DFT results

DFT-r2SCAN gives one I atom captured by the Ta monovacancy in tantalum carbide [Fm-3m] (I adjacent to 6 C) (remark: not checked against measurements; the small cell strains the interstitial, raising its energy) an interstitial I–vacancy binding energy without zero-point correction (positive = attractive) of 7.24 eV and an Eb of interstitial I to the vacancy (with ZPE, Eb > 0 for attraction) of 7.25 eV.